## ZnGePSb (No. 9)
GGA-PBEsol results
remark: doubtful
mean electron effective mass: 0.04 m_e